Compound; Space group; System; Theory; Remark; Result
B4AlPSb4; R3m; -; HISS; -; electronic density of states near the Fermi level (within about 0.2 eV) 0.095 states/eV per atom
HfAgPtPd; Pmmm; -; rSCAN; -; "electronic density of states near the Fermi level (within about 0.2 eV) 0.784 states/eV per atom; avg. Fermi velocity vF 3.466 10⁵ m/s"
HfNbRuCu; Pmmm; -; BEEF-vdW; -; "electronic density of states near the Fermi level (within about 0.2 eV) 0.632 states/eV per atom; avg. Fermi velocity vF 4.431 10⁵ m/s"
YCuAl5; P4/mmm; -; vdW-DF-cx; -; electronic density of states near the Fermi level (within about 0.2 eV) 0.344 states/eV per atom
MnGa2Al6; P-62m; -; AM05; doubtful; electronic density of states near the Fermi level (within about 0.2 eV) 0.329 states/eV per atom
Ca5Mg; P4/mmm; -; r2SCAN; -; "electronic density of states near the Fermi level (within about 0.2 eV) 1.052 states/eV per atom; Drude plasma energy ħω_p averaged over directions 3.965 eV; ab-plane unscreened plasma frequency 4.045 eV; intraband plasma energy for polarisation parallel to the c axis 3.801 eV; (ρλ)_avg over directions 16.49 10⁻¹⁶ Ω m²; in-plane ρλ product 16.30 10⁻¹⁶ Ω m²"
Ag2TiCrS4; P2/m; cell parameters taken from Na2TiCrS4; PBEsol; -; "electronic density of states near the Fermi level (within about 0.2 eV) 0.460 states/eV per atom; spin polarization P close to the Fermi level -40.55 %; maximum local spin moment 2.704 μ_B"
Pb3Ge2Si; P3m1; cell parameters taken from Sn3Ge2Si; r2SCAN; -; electronic density of states near the Fermi level (within about 0.2 eV) 0.072 states/eV per atom